Simulation summary

compound, method, remark, Mo-Br bond length in the transition state (breaking bond) [Å], "ν‡ (magnitude of the imaginary frequency, fixed slab) [1/cm]", total net Bader charge of the adsorbed species in the TS geometry [e], "ZPE correction to Ea,fwd [eV]"
MoOBr4(ads) → MoOBr3(ads) + Br(ads) on Si-terminated tetragonal MoSi2(112), rev-vdW-DF2, further bonds break past the saddle, 3.03, 43, -2.11, -0.01